Simulation summary

formula  space group  theory  remark  highest Γ-point phonon frequency [1/cm]
Hf1 O5 W1  #107  PET-OMAD-S (machine-learned potential)  without LO-TO splitting  1019